First-principles data

[r²SCAN] orthorhombic BaNi₂Rh [Pmmn, No. 59]: Vzz at the Ba nucleus = -17.1 ×10²¹ V/m², (Vxx − Vyy)/Vzz at the Ba site = 0.03, Ba NQCC (absolute value) = 97.7 MHz, position of the highest-frequency peak in the barium NQR spectrum = 48.9 MHz, Vzz at the Ni nucleus = -3.79 ×10²¹ V/m², (Vxx − Vyy)/Vzz at the Ni site = 0.60
[r²SCAN] Y2PdGa2 [P4/mbm]: Vzz at the Ga nucleus = -5.41 ×10²¹ V/m², (Vxx − Vyy)/Vzz at the Ga site = 0.05, Ga NQCC (absolute value) = 22.4 MHz, position of the highest-frequency peak in the gallium NQR spectrum = 11.2 MHz
[r²SCAN] tetragonal BaZnIn₂Al [I4̄m2, No. 119]: Vzz at the Ba nucleus = 3.31 ×10²¹ V/m², (Vxx − Vyy)/Vzz at the Ba site = 0.00, Ba NQCC (absolute value) = 18.9 MHz, position of the highest-frequency peak in the barium NQR spectrum = 9.43 MHz, Vzz at the Zn nucleus = -3.53 ×10²¹ V/m², (Vxx − Vyy)/Vzz at the Zn site = 0.00
[r2SCAN+U] monoclinic NaFeP₂O₆F₂ [P2₁/c, No. 14]: Vzz at the Na nucleus = -1.72 ×10²¹ V/m², (Vxx − Vyy)/Vzz at the Na site = 0.57, Na NQCC (absolute value) = 4.31 MHz, position of the highest-frequency peak in the sodium NQR spectrum = 2.27 MHz, Vzz at the Fe nucleus = 1.99 ×10²¹ V/m², (Vxx − Vyy)/Vzz at the Fe site = 0.38